Simulation summary

When Pt₅In in C2/m is calculated with r2SCAN-L, the calculated electronic band gap is 0.00 eV.

When a substitutional Ni impurity at the Fe site in CaRuFeSi₂ in I-4m2 (1 in 5) is calculated with BLYP, the average DOS within approximately ±0.4 eV of the Fermi level is 0.658 states/eV per atom, the spin polarisation near the Fermi level is -31.31 %, the cell spin magnetic moment is 5.907 μ_B and the maximum local spin moment is 1.529 μ_B.

When the neutral Rh vacancy in W₂Rh₃Co₃ in P-6m2 (24-atom cell) is calculated with GGA-PBEsol, the average DOS within approximately ±0.4 eV of the Fermi level is 0.805 states/eV per atom, the spin polarisation near the Fermi level is -5.16 %, the cell spin magnetic moment is 3.121 μ_B and the maximum local spin moment is 0.643 μ_B.

We ran GGA-PBEsol on a substitutional Pt impurity at the Ir site in Fe₃Ir in R-3m (1 in 8) and found that its lattice constant a is 8.159 Å, its c-axis lattice parameter is 2.569 Å, its mean dopant-site bond length (CN = 8) is 2.541 Å and its ΔV/V (per-atom volumes) is 0.338 %.